Simulation summary

Within ωB97M-V/SMD//B3LYP-D4 with no outer waters, [B(C2H4NO2)(C2H5NO2)(OH)2] (solvent: water) (tetrahedral, singlet, ligand bound by 1 amine N and 1 carboxyl O, protonated at amine N; ligand, in any protonation state: glycinate) is found to have a HOMO eigenvalue of -10.063 eV, a lowest unoccupied molecular orbital (LUMO) energy (state may be diffuse) of 0.749 eV, a continuum solvation energy of -194.5 kJ mol⁻¹ and a magnitude of the dipole moment of 9.21 D.